{"compound": "a 5-layer stack of BN in Ab Bc Cb Ac Cb stacking", "system": "sites lettered from the bottom, anions in capitals", "method": "HSE06 on r²SCAN+rVV10 geometries", "remark": "not checked against measurements", "conduction band minimum at M relative to the top vacuum level [eV]": -1.039, "fraction of the CBM probability density in layer 1 from the bottom [%]": 9, "fraction of the CBM probability density in layer 2 from the bottom [%]": 36, "fraction of the CBM probability density in layer 3 from the bottom [%]": 38, "fraction of the CBM probability density in layer 4 from the bottom [%]": 14, "fraction of the CBM probability density in layer 5 from the bottom [%]": 2}
{"compound": "a-InGaZnO4 (cooling rate 3 K/ps)", "system": "In atom (with a share of the trapped electrons; neighbours O at 2.13, 2.15, 2.18 and 2.53 Å; nearest metal In at 2.82 Å; 3.31 Å from the defect) at interstitial H (charge -1; as a hydroxyl; nearest metals In at 2.3 Å, Ga at 2.5 Å, In at 2.5 Å, Ga at 2.8 Å and Zn at 3.0 Å)", "method": "HSE06 ΔSCF on r²SCAN geometries", "remark": "not checked against measurements; a learned potential made the glass; metals trap two of the electrons, and in HSE06 such forms are almost never as stable as charge +1; without the cell's charged background, about 0.2 eV higher per unit of positive charge", "In 3d core-level shift (CLS) from the mean In binding energy in the pristine film [eV]": -0.60}